Computed values

cubic ZrCu4Ga (F-43m, no. 216) | DFT-r2SCAN | unscreened free-electron (Drude) plasma energy: 3.96 eV | lowest bulk plasmon energy: 14.43 eV | localized surface plasmon resonance quality factor −ε_1/ε_2 at 633 nm: 0.51 | α_s (opaque sample): 34 % | luminous transmittance T_lum for a 10 nm thin film: 16 % | mean imaginary dielectric constant ε₂ due to interband transitions at wavelengths of 800 to 2500 nm: 37
tetragonal Ti4CoCu (P4/mmm, no. 123) | DFT-r2SCAN | reflectance at a wavelength of 450 nm: 53 % | reflectance at a wavelength of 550 nm: 61 % | reflectance at a wavelength of 633 nm: 59 % | reflectance at a wavelength of 650 nm: 58 %
orthorhombic LiScPaSe4 (Imma, no. 74) | r2SCAN+rVV10 shifted to the HSE06 gap | index of refraction for a-polarized light (589 nm): 2.52 | refractive index for 589 nm light polarised parallel to the b-axis: 2.66 | refractive index n in the crystallographic c direction at λ = 589 nm: 2.67
monoclinic Y3Sc4Se8 (C2/m, no. 12) | DFT-r2SCAN | occupation n_4d per Y atom: 2.1 | occupation n_3d per Sc atom: 1.8 | occupied Sc 3d band center relative to the Fermi level: -3.27 eV | occupation n_4p per Se atom: 4.7 | occupied Se 4p band center relative to the Fermi level: -4.79 eV